Calculated properties

| Crystal | Symmetry | Case | Method | Remark | Conduction-band effective mass [m0] |
|---|---|---|---|---|---|
| BaAl₂ZrO₆ | R32, rhombohedral | fixed BaAl₂TiO₆ cell | r2SCAN meta-GGA | - | 1.55 |
| dibarium trisilicate (Ba₂Si₃O₈) | P2₁, monoclinic | (001)-plane biaxial strain: -0.75% | r2SCAN meta-GGA | - | 0.47 |
| Be₄CdS₅ | P3m1, trigonal | - | r2SCAN meta-GGA | - | 0.98 |
| Al₃BNP₃ | Cm, monoclinic | - | rSCAN | - | 0.23 |
| Be2CdHgSe4 | I-42m | - | DFT (PBEsol) | - | 0.12 |
| PbNi2F6 | P-31m | - | WC | doubtful | 2.90 |
| Rb2SBr4 | I4/mmm | +1.5% shear strain between [100] and [001] | PBEsol+D3 | doubtful | 0.60 |
| C₁₂H₁₂N₂Te₂ | P-1, triclinic | uniaxial strain ∥ [001]: +3%, transverse dimensions constant | HSE06+D3(BJ) | - | 1.11 |
| HgBe₃S₃Se | Pmm2, orthorhombic | - | DFT (PBEsol) | - | 0.29 |
| Li10Zn4O9 | P42/nmc | +0.5% biaxial strain in the (001) plane | r2SCAN meta-GGA | - | 0.52 |
| C12H8AgN5O3 | C2 | at 1 GPa | rVV10 | - | 2.26 |
| TiSn₂SSe₅ | P3m1, trigonal | fixed HfSn₂SSe₅ cell | rev-vdW-DF2 | doubtful: the gap is so narrow that the bands may be inverted | 0.54 |